Calculated properties

1. ordered Sc0.4Ga0.6N [Imm2, No. 44]: MACE-MPA-0 (machine-learned potential) (remark: without LO-TO splitting) ω_max(Γ) 643 cm-1
2. GaAg3Sr [I4mm, No. 107]: PET-OMat-S (machine-learned potential) (remark: without LO-TO splitting) ω_max(Γ) 176 cm-1
3. WHf4 [I4/m, No. 87]: PET-OMat-S (machine-learned potential) (remark: without LO-TO splitting) ω_max(Γ) 138 cm-1
4. AlNiTa [Imma, No. 74]: DFT (PBEsol) (remark: without LO-TO splitting) ω_max(Γ) 531 cm-1
5. KNO2 [Amm2, No. 38]: vdW-DF3-opt2 (remark: without LO-TO splitting) ω_max(Γ) 1290 cm-1
6. PtWS3Te [P3m1, No. 156]: r2SCAN+rVV10 (remark: without LO-TO splitting) ω_max(Γ) 349 cm-1
7. Cd2AsI [I-42d, No. 122], at 1 gigapascals: DFT (PBEsol) (remark: without LO-TO splitting) ω_max(Γ) 252 cm-1
8. Sn2BaGe2 [I4/mmm, No. 139]: hybrid DFT (HSE06) (remark: without LO-TO splitting) ω_max(Γ) 144 cm-1